[r2SCAN+rVV10] Q³ α-cristobalite SiO2(101) surface (4.9 SiOH nm⁻²), band of the Zr-O stretch of OH bonded to Zr (one mode per cell) at the reacting site after the step Zr-O-H* + Hf(NMe2)4 → Zr-O-Hf(NMe2)3* + HNMe2 (earlier: ZrCl4 binds at O-H and loses Cl as HCl, then H2O replaces the grafted group's Cl with OH, releasing HCl (three times)), cell area 1.6 nm² (remark: the product may have lower forms): average length of the stretching bonds = 2.000 Å, bond-projected interatomic force constant in Cartesian coordinates = 16.0 eV/Å²